Simulation summary

compound & space group & functional & computed band gap [eV] \\
\hline
LiAg$_{2}$SbSe$_{4}$ & No. 82 & evGW0@r²SCAN & 1.3 \\